Q: What does r2SCAN give for the recoil ejection of HfF from the surface of reconstructed clean m-HfO$_{2}$(001) surface, subsequently with O exchanged for 2 F (8.5 per nm²) (kick along the outward surface normal applied to HfF as a unit, 1 Hf-O and 5 Hf-F surface bonds, Hf 1.57 Å beneath the topmost atom, 1.06 nm² supercell, T = 0 K)?
A: The avg. Bader charge (bonded O neighbors, pre-kick) is -1.37 e.

Task: estimate the r2SCAN result for the recoil ejection of AlF from the surface of initially bare α-Al2O3(0001), then modified (O replaced by 2 F: 5.1 per nm²) (kick along the outward normal to the group AlF as a whole, which has 2 Al-O and 2 Al-F bonds to the surface and whose Al lies 1.15 Å below the highest atom, 1.37 nm² cell at 0 K).
Answer: avg. Bader charge (bonded O neighbors, pre-kick) -1.65 e